Compound	Symmetry	System	Method	Valence band maximum below the vacuum level [eV]
(110)-oriented monoclinic europium aluminium borate surface	C2	terminated by O over O, B and O, from the bulk band edges	hybrid DFT (HSE06)	8.92
monoclinic calcium rhodium niobium oxide (Ca₂RhNbO₆)	P2₁/c	(001) face, terminated by 2 O over RhNb, from the bulk band edges	DFT (r2SCAN)	5.26
C10H8O6Zn	C2/c	(111) surface, ending in H (out of HC2) over H (out of H2C2), HC (out of ZnHCO3), H, H, HO, C, ZnO3 (out of ZnHCO3), HC2 (out of H2C2), 2 C (out of HC2) and HO2, from the bulk band edges	r²SCAN+rVV10	5.37
rhombohedral strontium iridium oxide (Sr₄IrO₆)	R-3c	(10-11) face, terminated by O over 2 Sr, from the bulk band edges	DFT (r2SCAN)	2.13
Ca2Ga2O5	Ima2	(010) surface, ending in half a plane of O over O, from the bulk band edges	DFT (r2SCAN)	6.68
(001)-oriented orthorhombic C₈H₄N₄O₂Pb surface	C222₁	terminated by 2 H over O, from the bulk band edges	r²SCAN+rVV10	6.50
monoclinic gallium aluminum vanadium oxide (Ga₂AlVO₆)	C2/c	(110) face, terminated by O over V, from the bulk band edges	hybrid DFT (HSE06)	6.66
SrFe2OS2	Pmmn	(011) surface, ending in FeS2 over Sr, from the bulk band edges	DFT (r2SCAN)	4.00